HSE06 gives Cs2Zn3Se4 (space group Ibam) a calculated minimum direct band gap of 3.28 eV.

Boltzmann equation in the hybrid HSE06, with Pb's mass set to 64 predicts that PbCu2O2 (space group C2/c) (temperature: 300, mass of: Pb, mass: 64.0) has an orientationally averaged κ_ph at T = 300 K from the BTE with HSE06 force constants and an artificial mass for one element of 4.34 W/m-K, a κ_L along the highest-κ_L direction with one element's mass modified (BTE, HSE06, 300 K) of 5.86 W/m-K, a phonon thermal conductivity κ_ph in the lowest-κ direction at 300 K, from the Boltzmann equation with the HSE06 hybrid functional and a modified mass for one element of 3.14 W/m-K, a lattice thermal conductivity anisotropy ratio κ_max/κ_min at 300 K (BTE, HSE06, one element's mass changed) of 1.87, a mean lattice thermal conductivity κ_l at 300 K from HSE06 Boltzmann transport, with all elements monoisotopic and one assigned a different mass of 4.37 W/m-K and an average phonon linewidth-to-frequency ratio at 300 K from the HSE06 Boltzmann transport equation with the mass of one element altered of 2.40 %.

r2SCAN0 gives Rb2HfO3 (space group Cmcm) a calculated minimum direct band gap of 6.24 eV, a mass per unit volume of 5.75 g cm⁻³ and an energy relative to competing phases of -48 meV atom⁻¹.

r2SCAN predicts that Pb4Hf3TiO12 (space group R3) has a mass per unit volume of 9.65 g cm⁻³ and an E_coh of 6.15 eV atom⁻¹.

G0W0 from r2SCAN predicts that AgZn2Al (space group R-3m) has a τ_e at 2 eV (G₀W₀) of 14.8 fs, a λ_IMFP of electrons at an energy of 2 eV (G0W0) of 19.6 nm, a λ_IMFP of electrons at an energy of 5 eV (G0W0) of 4.3 nm, a quasihole lifetime at 2 eV from one-shot GW of 11.6 fs and a hole λ_inel (2 eV, G₀W₀) of 14.8 nm.

r2SCAN predicts that NbSe (space group R-3m) (remark: the magnetic order is undecided) has a maximum on-site magnetic moment of 1.70 Bohr magnetons and a saturation magnetisation μ_0M_s of 0.00 T.

evGW0 from r2SCAN predicts that WMoO6 (space group Pm) has an E_g^dir (evGW₀) of 4.40 eV.

PBEsol gives Sc2TcCu (space group Fm-3m) (compare: elements) a PBEsol equilibrium volume of 16.27 Å³/atom and an energy of formation ΔE_f (GGA-PBEsol) of -0.230 eV atom⁻¹.

revTPSS gives ScZr4Pd5Pt10 (space group P4/mmm) a calculated bandgap of 0.00 eV.

r2SCAN+U predicts that W5MoO12 (space group P212121) has an incompressibility of 237 GPa.

r2SCAN gives Ni3P (space group P-3c1) a net magnetic moment μ of 0.00 Bohr magnetons per atom.

r2SCAN gives NdAu2Al2 (space group P4/nmm) an electrical resistivity due to phonon scattering at 300 K in the direction of highest conductivity, calculated with r²SCAN of 18.18 μΩ-cm, a maximum-to-minimum directional resistivity ratio from the r²SCAN functional of 1.62, a r2SCAN electron-phonon resistivity at 77 K in the Ziman approximation of 4.00 μΩ-cm, a temperature coefficient of the phonon-limited resistivity at 300 K in r2SCAN of 0.355 % per K, a Drude relaxation time at 300 K of 8.4 fs and a Drude plasma frequency calculated with r2SCAN of 5.30 eV.

r2SCAN predicts that MgWO4 (space group C2/m) has a rigidity modulus of 28 GPa and a Young's modulus of 76 GPa.

PBEsol gives SnBi3Sb6 (space group R3m) a phonon-limited electrical resistivity at 300 K in the lowest-resistivity direction of 23.49 μΩ-cm, a ratio of the resistivity along the least conductive direction to that along the most conductive of 1.76, an electron-phonon resistivity at 77 K in the Ziman approximation of 5.89 μΩ-cm, a phonon-limited TCR at 300 K of 0.343 % per K, a Drude relaxation time at 300 K of 10.5 fs and an unscreened plasma energy ħω_p calculated with the PBEsol functional of 4.11 eV.

r2SCAN predicts that ZnCoS2 (space group P-4m2) has a V/N of 18.8 Å³/atom.

r2SCAN predicts that CsRb2Fe8Te8 (space group Immm) has an incompressibility of 22 GPa.